According to HSE06-D3(BJ)//r²SCAN+rVV10, the etch step Cl2(g) → Cl (on a further Ge) + Cl (on the site's neighbour Ge), with the surface's Ge-Ge and Ge-Ge parted, and Ge-H formed (the first reaction of Cl2 near the Ge-Ge back bond of (*Ge)3GeH) on Ge(111), with one H on each top Ge atom (1.25 nm² cell) (remark: its k-points omit Γ, so the gap may be too wide) has a calculated initial thin-slab band gap including surface states of 1.82 eV, a highest occupied orbital energy of the initial slab on the absolute vacuum scale of -4.86 eV, a vacuum-referenced lowest unoccupied eigenvalue of the slab prior to the step of -3.04 eV and a calculated band gap of the thin slab with adsorbed products, including surface states of 1.21 eV.